DFT results

We ran DFT-r2SCAN on Gd2Cl7 in P1 and found that its ρ is 3.83 g/cm³, its energy relative to competing phases is 143 meV atom⁻¹ and its E_coh is 4.09 eV/atom.
When NaTlHg2F6 in R3 is calculated with r2SCAN+rVV10, the shear modulus μ is 20 GPa and the Young's modulus (Y) is 55 GPa.
When TlBa2UO6 in Fm-3m is calculated with r2SCAN+U, the magnetic moment is 0.00 μ_B/atom.
When LiBOF2 in Pna2_1 is calculated with DFT-PBE, the magnetic moment is 0.00 μ_B/atom.